Calculated properties

the aqueous equilibrium [Cu(NH3)2(H2O)4]²⁺ + NH3 ⇌ [Cu(NH3)3(H2O)2]²⁺ + 2 H2O by ωB97M-V/C-PCM//B3LYP-D4 with no outer waters (remark: the same calculation in ωB97M-V/SMD missed its lab check) -> log K for binding at 25 °C 4.5
wurtzite cadmium(II) selenide (space group P63mc), arsenic-for-cadmium substitution by HSE06 -> nearest-neighbor As-Se distance (charge state +2) 2.48 Å, off-center displacement of As (charge state +2) 0.01 Å, nearest-neighbor As-Se distance (charge state +1) 2.57 Å, off-center displacement of As (charge state +1) 0.03 Å
bare (100) surface of MgO, etch step Br2(g) → Br (on 1 Mg) + Br (on 1 O) (Br2 breaking its Br-Br bond), cell area 1.41 nm² by r2SCAN+rVV10 (remark: not checked against measurements; the product is barely a minimum) -> reaction energy from separated reactants to product 0.15 eV
gas-phase dissociation ZnH(iPr) → ZnH + iPr by CCSD(T)//ωB97X-D3(BJ) (remark: not checked against measurements) -> BDE at 0 K 2.86 eV
third intermediate in the aqueous cleavage of the Si-N bond of Si(NHSiH3)F2-NHSiH3 (a cluster model of silicon nitride) by HF with H3O⁺, 3 further explicit waters, etchant at 1 mol/L, its parts already together, associative path; at this point: adduct by ωB97M-V/SMD//B3LYP-D4 -> WBI of the Si–N bond to the leaving group 0.59, intrinsic atomic orbital partial charge on the central silicon atom 1.99 e, IAO charge on the leaving N -0.99 e
gas-phase dissociative ionization e⁻ + Ru(dmbd)(CO)3 → Ru(dmbd)(CO)2 + CO⁺ + 2 e⁻, dmbd: 2,3-dimethylbutadiene by PBE0-D3(BJ)//ωB97X-D3(BJ) (remark: not checked against measurements) -> 0 K thermochemical threshold energy 15.82 eV
CaCu2P2 (space group I4/mmm), after r2SCAN structural relaxation by LAK -> ρλ along the a axis at constant λ 38.3 ×10⁻¹⁶ Ω m², c-axis ρ₀λ figure of merit in the constant-mean-free-path approximation 31.2 ×10⁻¹⁶ Ω m², resistivity scaling figure of merit ρλ (constant-λ approximation, from orientation-averaged σ) 35.6 ×10⁻¹⁶ Ω m²
gaseous SiMe3(NCO), name: (isocyanato)trimethylsilane by PBE0-D3(BJ)//ωB97X-D3(BJ) (remark: not checked against measurements; the ion is at best metastable) -> vertical detachment energy (VDE) of the anion 1.22 eV
fluorinated anatase TiO2(101), with 10.3 F per nm², reaction Ti* + F* + Al(CH3)3(g) → Ti(CH3)* + AlF(CH3)2(g) at a top Ti atom (originally bonded to 4 O and 2 F), 1.16 nm² supercell by rev-vdW-DF2//r2SCAN+rVV10 (remark: not checked against measurements; a state may be metastable) -> energy of reaction for ligand uptake -0.14 eV
gas-phase reaction W(NtBu)2(OH)2 → W(NtBu)2(OH) + OH by CCSD(T)//PBE0-D3(BJ) (remark: not checked against measurements) -> DH_298 (bond dissociation enthalpy) 467.1 kJ mol⁻¹
gas-phase reaction Hf(CH3O)3Cp + B(OH)(OSiH3)2 → Hf(OB(OSiH3)2)(CH3O)2Cp + CH3OH, second reactant: a molecular model of boron's hydroxyl; surface modeled: silica by transition-state theory with Eckart tunneling on r2SCAN-D4//ωB97X-D3(BJ) (remark: not checked against measurements; overstated, as the saddle lies below the reactants) -> log₁₀[k_∞(100 °C)/(cm³ molec⁻¹ s⁻¹)] -14.8, log₁₀[k_∞(200 °C)/(cm³ molec⁻¹ s⁻¹)] -15.4, log₁₀[k_∞(300 °C)/(cm³ molec⁻¹ s⁻¹)] -15.7, log₁₀[k_∞(400 °C)/(cm³ molec⁻¹ s⁻¹)] -15.9
reactant complex of the gas-phase oxidative addition RhCp + H2O → RhHCp(OH), spin multiplicity 3 by ωB97X-D3(BJ) -> S_rel (298 K, 1 bar, separated reactants as zero) -102.2 J/(mol K), sum of Hirshfeld charges on the atoms of the first reactant -0.17 e, excess of spin-up over spin-down electrons on the first reactant's atoms 1.96
a-Al2O3 surface, F surface density 7.2 nm⁻², reaction Al(acac)2* + F* + Hacac(g) → Al(acac)3* + HF(g) at a top Al atom (originally bonded to 2 O and 2 F), 1.11 nm² supercell by ωB97M-V//r2SCAN+rVV10 (remark: not checked against measurements; a state may be metastable; crowded by its periodic images; one patch of a glass that a learned potential made; the surface is metastable, as it has a lower form) -> energy of reaction for ligand uptake 0.44 eV
model structure 3 for the SiO2-on-Si(001) system, Si atom (bonded to 4 Si at 2.35 to 2.39 Å; 2.3 Å from the defect's centre; 3.3 Å into the Si from the interface) at a Si vacancy (charge -1; spin moment 1 μB; 4.8 Å into the Si from the interface) in a stack by PBEsol ΔSCF on HSE06 geometries (remark: atoms' shifts narrowly missed their lab check; one small model of the interface; the mean of any spin-split line; atoms move off their sites; the frozen core made Si's shifts 12% too large in test molecules) -> binding-energy shift of the Si 2p photoemission line from its mean position in the defect-free Si interior -0.36 eV
(La, Al) co-substituted perovskite SrTiO3 (1 La on Sr sites and 1 Al on Ti sites per 4 formula units), lowest arrangement found, (111) film at -2% biaxial strain, space group P1, pseudocubic axes a ≤ b ≤ c by PBEsol on r2SCAN+rVV10 geometries (remark: this method missed its lab check; for one orientation of the dopants) -> aa component of the electronic dielectric tensor 5.63, ε_∞ along b 5.77, high-frequency dielectric constant along c 5.70
a-In-Zn-O (cation ratio In:Zn = 1:3), O atom (bonded to 2 In and 1 Zn at 1.94 to 2.14 Å), no defects, quench #4 by LAK on r2SCAN geometries (remark: such values missed their lab check; a learned potential made the glass) -> electric quadrupole coupling constant C_Q of the O-17 nucleus 3.18 MHz